compound & symmetry & case & theory & result \\
\hline
AlAs$_{4}$GaIn$_{2}$ & Pm, no. 6 & -3% biaxial strain in the (100) plane & GGA-PBE & unit-cell parameter a 7.037 Å; b-axis length 4.082 Å; lattice constant c 7.055 Å; density 5.130 g/cm³; average nearest-neighbor distance 2.509 Å; shortest Al nearest-neighbour distance 2.472 Å \\
BaLaAu10 & Pmmm & - & PBEsol+D3(BJ) & electronic DOS in a window of about ±0.4 eV centered on the Fermi energy 0.424 states/eV per atom \\
CeScSi-type GdGeTi & - & -3% biaxial strain in the (001) plane & r2SCAN meta-GGA & electronic DOS in a window of about ±0.2 eV centered on the Fermi energy 0.352 states/eV per atom; spin polarisation near the Fermi level 20.16 %; maximum atom-resolved spin moment 7.047 Bohr magnetons \\
HfSn3S8 & - & sheet, +2% biaxial strain in its plane & GGA-PBE & total energy per atom referenced to zero strain 7.629 meV atom⁻¹; mean in-plane stress (σ$_{xx}$ + σ$_{yy}$)/2 (negative in compression) 1.508 N/m \\